Calculated properties

- rearranged form of amorphous HfO2 with F, then modified (O replaced by 2 F: 1.7 per nm²), recoil ejection of HfF from the surface, kick away from the surface along its normal, on HfF as a whole, 1 Hf-O and 6 Hf-F anchoring bonds, Hf 1.76 Å below the topmost atom, 1.19 nm² cell, 0 K: r2SCAN (remark: a learned potential made the glass) Hf–O bond length to the surface before the recoil 2.74 angstrom, mean length of its Hf-F bonds to the surface before the kick 2.13 angstrom, d_Hf–F (intragroup, before kick) 1.86 angstrom, net charge of the group from Bader analysis before the impulse 2.16 e, q_Bader of the kicked Hf (before the kick) 2.79 e, mean Bader charge ⟨q_F⟩ of its bonding partners before the recoil -0.74 e